Q: What does r2SCAN give for carbon solute at the Σ5 (310)[001] coincidence-site-lattice symmetric tilt boundary in bcc niobium (most favorable segregation site, 1 solute per 0.86 nm²) (remark: the two sides sheared, so it depends on the coverage)?
A: The shortest C-Nb distance from the solute is 2.28 Å, the Bader charge of solute C is -1.81 e and the Voronoi volume of the C solute is 11.2 Å3.